Simulation summary

crystal  symmetry  case  method  remark  result
surface-bound CN on the (111) facet of molybdenum  -  simulation cell of 1.2 nm² in the surface plane  rev-vdW-DF2  -  work function Φ at 0.8 nm⁻² 4.31 eV; mean Bader charge per adsorbate at 0.8 per nm² -1.61 e; work function Φ at 3.3 nm⁻² 4.42 eV; mean Bader charge per adsorbate at 3.3 per nm² -1.66 e; work function Φ at 5.8 nm⁻² 4.59 eV; mean Bader charge per adsorbate at 5.8 per nm² -1.58 e
hexagonal Ru  P6₃/mmc  substrate-free layer, 0.64 nm thick, parallel to the (0001) plane, 3 layers of atoms, upper face decorated with ordered hydrogen adatoms at an areal density of 7.9 nm⁻²  r2SCAN  this method missed its lab check on elements' work functions  electron work function W, mean of the top and bottom sides 5.04 eV